First-principles data

1. Sr4CaO5 (space group R-3m): PBE0 calculated energy gap 5.6 eV
2. MgZn2As2 (space group P-3m1): r2SCAN+rVV10 magnetic moment 0.0 μB/atom
3. cubic ZrOS: HSE06 hybrid DFT calculated energy gap 3.5 eV
4. NiZnAl4(211) slab (space group I4/mcm), spin polarization neglected: r2SCAN meta-GGA E_vac − E_F 4.3 eV
5. BaSn2Bi (space group Cm): r2SCAN+rVV10 shear modulus G 16 GPa, Young's modulus (Y) 41 GPa
6. Sr2Ag5Cd5(100) slab (space group Cmmm): r2SCAN meta-GGA E_surf 0.8 J/m^2
7. LuInO3 (space group Ibca), temperature: 300: Boltzmann equation in r2SCAN r²SCAN-calculated mean κ_ph at 300 K 10.4 W/(m K), smallest eigenvalue of the κ_L tensor at 300 K (r2SCAN-BTE) 9.73 W/(m K), lattice thermal conductivity anisotropy ratio κ_max/κ_min at 300 K (BTE, r2SCAN) 1.13, mean phonon Γ/ω at 300 K (r2SCAN BTE) 1.76 %, proportion of κ_L due to wave-like phonon tunnelling at 300 K (Boltzmann equation, r2SCAN) 6.24 %
8. Ag2InGaO4 (space group P-3m1), wavelength: 355, thickness: 2000, diameter: 80, bias: 5, gap: HSE06, bands: semilocal, hole mobility: 23: AMSET (on r2SCAN's bands) (remark: with an input set by hand) electron mobility in the photodiode 212.7 cm²/(V s)